DFT results

formula	system	theory	Mo-N distance in the transition state (breaking bond) [Å]	magnitude of the transition state's imaginary frequency (rigid slab) [cm-1]	net Bader charge on the adsorbate in the transition state [e]	zero-point correction to the forward barrier [eV]
bond scission in MoO₂(NH)Cl* to give MoO₂Cl* and NH* on a β-Mo₂N(001) slab terminated by Mo and N atoms	-	rev-vdW-DF2	2.90	210	-1.82	-0.04
the reaction Mo((CH3)3CN)2(N(CH3)2)2* → Mo((CH3)3CN)(N(CH3)2)2* + (CH3)3CN* on Mo(110) precovered with 4.6 H per nm²	1.75 nm² cell	rev-vdW-DF2	3.64	88	-1.61	-0.02